Formula; Case; Method; Remark; ZPE shift of the forward reaction barrier, from the adsorbed state [eV]; Zero-point energy correction to the transition-state energy relative to the separated reactants [eV]; Change in zero-point energy on adsorption, before reaction [eV]; Zero-point correction to ΔE_rxn, from the separated reactants to the separated products [eV]
α-cristobalite SiO2(101) with 4.9 single silanols per nm²; "reaction O-Ni(iPr-amd)* + N2H4 → O-Ni(NHNH2)* + HiPr-amd (co-reactant's ligand exchange; following O-H* + Ni(iPr-amd)2 → O-Ni(iPr-amd)* + HiPr-amd; the grafted Ni is bonded to one O and one OH of the surface; iPr-amd = N,N'-diisopropylacetamidinato), 1.63 nm² cell"; r2SCAN+rVV10; "the reference surface isn't in its lowest form; the reference surface relaxed to a lower form; the surface rearranged as it relaxed"; -0.14; -0.02; 0.12; 0.04